With r2SCAN+rVV10 shifted to the HSE06 gap, we obtain for rhombohedral Pb3Bi2Se6 (R-3m) a long-wavelength refractive index of 4.13, an ε_inf of 17.0, a real part of the complex refractive index at 589 nm of 5.95, a long-wavelength Δn of 0.085, a Δn(589 nm) of 0.782 and a photon energy hν at the 1 per micron onset of direct absorption of 1.19 eV.